## Ga5P3As2 [R3m]
PET-OMat-S (machine-learned potential) results
formation energy per atom: -0.38 eV atom⁻¹